rev-vdW-DF2 predicts that a sheet of ScGeBiTe4 [R3m] (1 layer) (remark: doubtful) has a CBM depth below vacuum of 5.00 eV. HSE06 gives a (100) slab of BaRh₂Zn₂ [I4/mmm] (9.0 Å film) a DOS near EF (about ±0.2 eV) of 0.337 states/eV per atom.